With r2SCAN+rVV10, we obtain for La8Ge3Se4S in R-3m a real part of the relative permittivity at 633 nm of 4.9 and an imaginary part of the dielectric function at 633 nm of 7.4.

With DFT (r2SCAN), we obtain for Y3GaO6 in Cmc2_1 a B/G ratio of 2.20, a speed of longitudinal sound waves of 6.67 km s⁻¹, a transverse sound velocity of 3.55 km s⁻¹, an average sound speed v_avg of 3.96 km s⁻¹, a T_D of 499 K and a lower limit of lattice thermal conductivity of 1.4 W m-1 K-1.

With DFT (r2SCAN), we obtain for TiNi6Pd in P4/mmm a volume-normalised absorption cross-section of a small spherical particle in water over 400–700 nm of 10 μm²/μm³ and a volume-normalised absorption cross-section of a small spherical particle in water over 700–1350 nm of 3.2 μm²/μm³.

Calculations on BaV13O18 in P1 with r2SCAN+U yield a m_e* (34° from c*) of 8.7 m₀, an effective electron mass at 25° to the a* axis of 22 m₀ and an electron effective mass m_e* at 34° from c of 40 m₀.

With DFT (r2SCAN), we obtain for Mg3Pd4Ga7 in C2/m a NN Pd–Ga separation of 2.47 Å and a NN Mg–Pd separation of 2.61 Å.

With r2SCAN+rVV10, we obtain for Cs2TlSb2Cl9 in P-3m1 a NN Sb–Cl separation of 2.51 Å, a NN Cs–Cl separation of 3.69 Å and a NN Tl–Cl separation of 3.69 Å.

With r2SCAN+U shifted to the HSE06 gap, we obtain for Ca2NiF6 in P4_2/mnm a refractive index perpendicular to the c axis at 589 nm of 1.45 and an index of refraction along c at a wavelength of 589 nm of 1.48.

With DFT (r2SCAN), we obtain for LiZrPdTl in F-43m a NN Li–Tl separation of 2.83 Å, a NN Li–Zr separation of 2.83 Å and a NN Zr–Pd separation of 2.83 Å.